First-principles data

Task: estimate the r²SCAN+rVV10 result for Ba4PdI4 in C2/m.
Answer: elastic tensor component C<sub>11</sub> 24.4 GPa, elastic tensor component C<sub>12</sub> 10.1 GPa, elastic tensor component C<sub>13</sub> 5.9 GPa, elastic tensor component C<sub>22</sub> 27.5 GPa, elastic tensor component C<sub>23</sub> 5.1 GPa and elastic tensor component C<sub>33</sub> 36.0 GPa

Q: What does r²SCAN+rVV10 give for C<sub>18</sub>H<sub>10</sub>Cl<sub>8</sub>CuF<sub>4</sub>N<sub>2</sub>S<sub>2</sub> in P-1?
A: The elastic tensor component C<sub>45</sub> is 0.0 GPa, the elastic tensor component C<sub>46</sub> is -1.4 GPa and the elastic tensor component C<sub>56</sub> is 1.0 GPa.

Q: What does r²SCAN+rVV10 give for In2GaF5 in C2/c?
A: The elastic tensor component C<sub>11</sub> is 22.7 GPa, the elastic tensor component C<sub>12</sub> is 14.2 GPa, the elastic tensor component C<sub>13</sub> is 24.1 GPa, the elastic tensor component C<sub>22</sub> is 38.7 GPa, the elastic tensor component C<sub>23</sub> is 7.2 GPa and the elastic tensor component C<sub>33</sub> is 47.7 GPa.

Task: estimate the r²SCAN result for Eu2MgIrO6 in P21/c.
Answer: elastic tensor component C<sub>44</sub> 82.1 GPa, elastic tensor component C<sub>55</sub> 69.2 GPa, elastic tensor component C<sub>66</sub> 67.7 GPa, elastic tensor component C<sub>15</sub> 5.4 GPa, elastic tensor component C<sub>25</sub> 5.1 GPa and elastic tensor component C<sub>35</sub> -6.2 GPa

Q: What does r²SCAN give for Y<sub>2</sub>Co<sub>2</sub>Al in C2/c?
A: The elastic tensor component C<sub>46</sub> is -0.8 GPa.

Task: estimate the r²SCAN result for BaGe<sub>2</sub>O<sub>5</sub> in Cmce.
Answer: elastic tensor component C<sub>11</sub> 311 GPa, elastic tensor component C<sub>12</sub> 85.3 GPa, elastic tensor component C<sub>13</sub> 49.2 GPa, elastic tensor component C<sub>22</sub> 266 GPa, elastic tensor component C<sub>23</sub> 47.5 GPa and elastic tensor component C<sub>33</sub> 147 GPa

Task: estimate the r²SCAN result for Ba<sub>3</sub>Al<sub>3</sub>N<sub>5</sub> in P-1.
Answer: elastic tensor component C<sub>44</sub> 70.1 GPa, elastic tensor component C<sub>55</sub> 50.2 GPa, elastic tensor component C<sub>66</sub> 30.5 GPa, elastic tensor component C<sub>14</sub> -12.1 GPa, elastic tensor component C<sub>15</sub> 7.9 GPa and elastic tensor component C<sub>16</sub> -3.2 GPa

Q: What does r²SCAN give for HfPd6Al in P4/mmm?
A: The elastic tensor component C<sub>11</sub> is 248 GPa, the elastic tensor component C<sub>12</sub> is 164 GPa, the elastic tensor component C<sub>13</sub> is 154 GPa, the elastic tensor component C<sub>33</sub> is 246 GPa, the elastic tensor component C<sub>44</sub> is 106 GPa and the elastic tensor component C<sub>66</sub> is 99.4 GPa.